Computed values

| formula | case | functional | remark | net Nb deposition per ALD cycle at 100 °C [atoms/nm²] | net Si deposition per ALD cycle at 100 °C [atoms/nm²] |
|---|---|---|---|---|---|
| thermal ALD of NbSi2 on Si-terminated NbSi2(10-12) using NbBr5, SiHCl3 and H2 in sequence | doses: 10 Pa for 2 s then 100 Pa for 10 s then 100 Pa for 10 s, with 5 s purges | a mean-field microkinetic model on RPBE//rev-vdW-DF2 (worse than guessing on published processes) | this model missed its lab check; some by-products' volatility is assumed; saturation is unsure, as dense layers rebuild the surface; no growth of NbSi2; that may be false, as this functional puts deposition too far uphill | -0.14 | -0.28 |